SiC [#186], inclusion of four cubically stacked layers on (0001), for the pair of bounding faces
functional: LDA on r²SCAN geometries
−eΔφ across the fault, going toward the cation face (φ = electrostatic potential): -0.501 eV